crystal & symmetry & system & functional & formation energy [eV] \\
\hline
SrMg(SO4)2 & R-3 & neutral Vac_S, sulfur chemical potential at its upper limit & r²SCAN & 9.65 \\